Q: What does r²SCAN+rVV10 give for Sn3NiPd12 (P4/mmm)?
A: The DOS near EF (about ±0.4 eV) is 0.794 states/eV per atom.

Q: What does r²SCAN+rVV10 give for Cd substituting for Al in τ-MnAl (P4/mmm) (1 in 16)?
A: The DOS near EF (about ±0.4 eV) is 0.546 states/eV per atom, the spin polarization near EF is -37.68 % and the largest single-site spin moment (m_max) is 3.062 Bohr magnetons.

Q: What does r²SCAN+rVV10 give for P substituting for S (site 3 of 3) in Sc2Ge3S3Te3 (R3m) (16.7% P)?
A: The cell parameter a is 3.875 angstrom, the c lattice constant is 62.92 angstrom, the doped-site bond distance d_avg, averaged over the 3 nearest neighbours is 2.436 angstrom and the relative variation of the volume per atom is -0.858 %.

Q: What does DFT-HSE06 give for the point defect Ga_Al in Al2Sc6CO (Fm-3m) (substitution level 1/8)?
A: The DOS near EF (about ±0.4 eV) is 0.388 states/eV per atom.

Q: What does optB88-vdW give for the (0 1 0) surface plane of VTi2N3 (P21/m) (7.4 Å thin film) (remark: doubtful: it includes the strain energy of another functional's geometry)?
A: The γ_surf is 2.93 J/m2.

Q: What does DFT-r2SCAN give for a slab model of the (010) surface of IrTe5 (with a thickness of about 8 Å)?
A: The DOS near EF (about ±0.2 eV) is 0.612 states/eV per atom.

Task: estimate the DFT-PBEsol result for the neutral point defect O_i in L21 InAu2Zr (relative to the pure elements, supercell of 32 atoms).
Answer: formation energy -1.01 eV

Q: What does vdW-DF3-opt2 give for Ta2Nb4CN5 (P-6m2)?
A: The DOS near EF (about ±0.4 eV) is 0.298 states/eV per atom.